Simulation summary

When Al₆Cu₂Ru [No. 139] (-1.5% (001) biaxial strain) is calculated with DFT (PBEsol), the perpendicular strain ε⊥ along the (001) normal is 1.648 %.
When NiCo₇Fe₈ [No. 123] (+1% (001) biaxial strain) is calculated with DFT (PBE), the perpendicular strain ε⊥ along the (001) normal is -1.201 %.
We ran DFT (PBE) on InHF₂ [No. 123] (+3% (001) biaxial strain) and found that its perpendicular strain ε⊥ along the (001) normal is -0.557 %.
When tetragonal TiSrO₃ [No. 140] (-1.5% (001) biaxial strain) is calculated with DFT (PBEsol), the perpendicular strain ε⊥ along the (001) normal is 1.111 %.
When NiPtCoFe₃ [No. 99] (+1% (001) biaxial strain) is calculated with DFT (PBEsol), the perpendicular strain ε⊥ along the (001) normal is -1.386 %.
We ran DFT (PBEsol) on MnHfSr₂O₆ [No. 123] (+2.4% (001) biaxial strain) (remark: not the ground state) and found that its perpendicular strain ε⊥ along the (001) normal is -1.022 %.
When CuAu-I Ga₀.₅Al₀.₅As (-1% (001) biaxial strain) is calculated with DFT (PBE), the perpendicular strain ε⊥ along the (001) normal is 0.895 %.
We ran DFT (PBEsol) on Mn₂BaAs₂ [No. 139] (-1% (001) biaxial strain) and found that its perpendicular strain ε⊥ along the (001) normal is 0.939 %.
We ran DFT (PBEsol) on rutile WO₂ (+0.8% (001) biaxial strain) and found that its perpendicular strain ε⊥ along the (001) normal is -0.481 %.
We ran DFT (PBEsol) on Co₂BaAs₂ [No. 139] (+1.5% (001) biaxial strain) and found that its perpendicular strain ε⊥ along the (001) normal is -2.002 %.
When ordered TiGa₀.₅Al₀.₅ [No. 123] (+0.75% (001) biaxial strain) is calculated with DFT (PBE), the perpendicular strain ε⊥ along the (001) normal is -0.727 %.
We ran DFT (PBEsol) on Ga₃AsSb₂ [No. 119] (-1.5% (001) biaxial strain) and found that its perpendicular strain ε⊥ along the (001) normal is 1.370 %.
When ScZn₂CuSe₄ [No. 121] (-3% (001) biaxial strain) is calculated with DFT (PBE) (remark: doubtful), the perpendicular strain ε⊥ along the (001) normal is 3.891 %.
We ran DFT (r2SCAN) on ZrTi4N5 [I4/m] (+1% biaxial strain in the (001) plane) and found that its perpendicular strain ε⊥ along the (001) normal is -0.439 %.
When rutile TaO₂ (+1% (001) biaxial strain) is calculated with DFT (r2SCAN), the perpendicular strain ε⊥ along the (001) normal is -0.759 %.
We ran DFT (PBEsol) on CrN [I4/mmm] (-1.5% biaxial strain in the (001) plane) and found that its perpendicular strain ε⊥ along the (001) normal is 0.458 %.
When PbHfO3 [I4/m] (+1% biaxial strain in the (001) plane) is calculated with DFT (PBEsol), the perpendicular strain ε⊥ along the (001) normal is -0.309 %.
When rutile-type IrO₂ (-3% (001) biaxial strain) is calculated with DFT (PBE), the perpendicular strain ε⊥ along the (001) normal is 1.869 %.
When Sn₂Au [No. 139] (-1.2% (001) biaxial strain) is calculated with DFT (PBEsol), the perpendicular strain ε⊥ along the (001) normal is 1.246 %.
When ErNbO4 [I-4m2] (+3% biaxial strain in the (001) plane) is calculated with DFT (PBEsol), the perpendicular strain ε⊥ along the (001) normal is -3.411 %.
We ran DFT (PBEsol) on VAlSe₄ [No. 82] (+1.2% (001) biaxial strain) and found that its perpendicular strain ε⊥ along the (001) normal is -0.948 %.
When NiW [No. 123] (-2.4% (001) biaxial strain) is calculated with DFT (PBEsol), the perpendicular strain ε⊥ along the (001) normal is 3.251 %.
We ran DFT (PBEsol) on Co2NiCu2Al5 [P4mm] (-0.75% biaxial strain in the (001) plane) and found that its perpendicular strain ε⊥ along the (001) normal is 0.879 %.
When Cr₂ThSi₂ [No. 139] (+3% (001) biaxial strain) is calculated with DFT (PBEsol), the perpendicular strain ε⊥ along the (001) normal is -2.663 %.